First-principles data

compound  system  method  remark  surface stress along the cell's 5.08 Å edge (positive if tensile) [N/m]  surface stress perpendicular to the cell's 5.08 Å edge (positive if tensile) [N/m]  magnitude of the shear surface stress along the cell's 5.08 Å edge [N/m]
a free-standing (100) film of 6 cation layers cut from antipolar orthorhombic (Pbca) ZrO2  indexed on a 10.1 × 5.3 × 5.1 Å cell, 1×2 cell, bare  r²SCAN+rVV10  not checked against measurements  -2.37  0.65  0.00